Computed values

Formula; Case; Method; Remark; log10 of the relative uptake rate on Ru(0001) versus SiO2 at 150 °C; log10 of the relative uptake rate on Ru(0001) versus SiO2 at 250 °C; log10 of the relative uptake rate on Ru(0001) versus SiO2 at 350 °C
bare Ru(0001) vs. a-SiO2 (4.1 OH/nm²); "initial uptake of bis(cyclopentadienyl)ruthenium after the inhibitor acetylacetone (enol) (100 Pa; a layer with a one-molecule gap in each cell wherever it stays), precursor supplied at 10 Pa"; transition-state theory on r²SCAN+rVV10 (no better than guessing on published processes); "this method missed its lab check on sticking probabilities; first steps on ideal surfaces, not a film's selectivity; one patch of a glass that a learned potential made; the slab has a lower form; this approach missed its lab check on selectivity; uptake on Ru(0001) may be too high"; 18.2; 14.6; 12.1